Task: estimate the DFT-LDA result for CeRh2Ge2 (I4/mmm) (remark: doubtful).
Answer: total magnetic moment per atom 0.1 μ_B/atom

Task: estimate the DFT (PBEsol) result for Mg4Zn3 (R-3, rhombohedral).
Answer: DOS within ~0.4 eV of E_F 0.315 states/eV per atom